Simulation summary

LAK run on Cu2NiSn (P4/mmm) finished: density of states N(E) averaged over approximately EF ± 0.2 eV = 0.414 states/eV per atom, mean carrier speed at the Fermi energy = 7.509 10⁵ m/s
MS-PBEl run on CSV2 (P63/mmc) finished: density of states N(E) averaged over approximately EF ± 0.2 eV = 0.645 states/eV per atom
r2SCAN+rVV10+SOC run on Al2Ir2Mg (Pmmn) finished: density of states N(E) averaged over approximately EF ± 0.2 eV = 0.296 states/eV per atom
r2SCAN run on La2Li3AlSn4 (P-4m2), on the lattice of La2Ag3AlSn4 finished: density of states N(E) averaged over approximately EF ± 0.2 eV = 0.105 states/eV per atom